Computed values

r2SCAN+rVV10 run on (10-10)-oriented AuNi2PtSc4 surface in #166, 3.9 Å slab finished: DOS near E_F (about ±0.2 eV) = 0.841 states/eV per atom
PBEsol run on (11-20)-oriented Ru4V3Zn surface in #166, 10.5 Å slab finished: DOS near E_F (about ±0.2 eV) = 0.778 states/eV per atom
optPBE-vdW run on MoPt5Cu4 in P4/mmm, (101) surface, 10.9 Å film finished: DOS near E_F (about ±0.2 eV) = 0.781 states/eV per atom
r2SCAN run on Ru2PtNiAl4 in P4mm, (110) surface, 8.5 Å film (remark: doubtful) finished: DOS near E_F (about ±0.2 eV) = 0.421 states/eV per atom
HISS run on (101)-oriented CaGa4V2 surface in #139, 8.1 Å slab finished: DOS near E_F (about ±0.2 eV) = 0.343 states/eV per atom
r2SCAN run on IrCo in P-3m1, (10-10) surface, 9.2 Å film finished: DOS near E_F (about ±0.2 eV) = 1.051 states/eV per atom, spin polarization ratio near the Fermi energy = -17.08 %, maximum local spin moment = 2.110 μ_B
HSE06 run on (110)-oriented As2SbSe6 surface in #15, 15.8 Å slab (remark: doubtful) finished: DOS near E_F (about ±0.2 eV) = 0.173 states/eV per atom
HISS run on (100)-oriented BaPdRhSb2 surface in #129, 9.4 Å slab finished: DOS near E_F (about ±0.2 eV) = 0.542 states/eV per atom
OFR2 run on CGaTi3 in #12 finished: DOS near E_F (about ±0.2 eV) = 0.739 states/eV per atom
AM05 run on (110)-oriented CoCuNiTi surface in #99, 8.4 Å slab finished: DOS near E_F (about ±0.2 eV) = 0.845 states/eV per atom, spin polarization ratio near the Fermi energy = -19.24 %, maximum local spin moment = 0.358 μ_B
PBEsol run on Ta5Pd in P4/mmm, (110) surface, 7.0 Å film finished: DOS near E_F (about ±0.2 eV) = 1.271 states/eV per atom
HSE12 run on (100)-oriented PdTa2 surface in #69, 12.7 Å slab finished: DOS near E_F (about ±0.2 eV) = 0.520 states/eV per atom